DFT results

1. ScCo2In (Fm-3m): optB86b-vdW formation energy per atom -0.29 eV per atom
2. hexagonal InGaO3 (P63/mmc), -1.5% uniaxial strain along [11-20]: LDA energy difference ΔE with respect to the unstrained lattice 1.464 meV atom⁻¹, longitudinal stress in uniaxial tension (+) or compression (−) -2.773 GPa